First-principles data

| Formula | Space group | Case | Functional | Remark | Result |
|---|---|---|---|---|---|
| MgZn₄S₃Te₂ | R3m | - | MACE-MPA-0 (machine-learned potential) | without LO-TO splitting | highest Γ-point phonon frequency 294 1/cm |
| BaTiV₂O₈ | P3̄m1 | - | hybrid DFT (HSE06) | - | crystal density 3.691 g/cm³; average nearest-neighbor distance ⟨dNN⟩ 1.802 Å; unit-cell edge length a 5.497 Å; lattice parameter c 7.137 Å; Ti-site bond length averaged over the 6 nearest neighbours 1.935 Å |
| LaMn₂AlGaB | P4mm | - | DFT (r2SCAN) | doubtful | E_form -0.4 eV per atom |
| CdZn5S4Se2 | P3m1 | at 1 GPa | GLLB-SC | - | theoretical VBM–CBM gap 2.6 eV |